{"formula": "interstitial H near the interface of SiO2 on relaxed Si0.75Ge0.25(001)", "case": "0.2 Å into the Si0.75Ge0.25 from interface 1, bonded to 2 Si at charge +1, bonded to 1 Si at charge -1", "xc": "r²SCAN", "remark": "one site in one model; its depth differs with its charge; the same calculation in HSE06 missed its lab check", "trap energy ET − EV for the +1/-1 transition, with respect to the Si0.75Ge0.25 valence band [eV]": 0.49}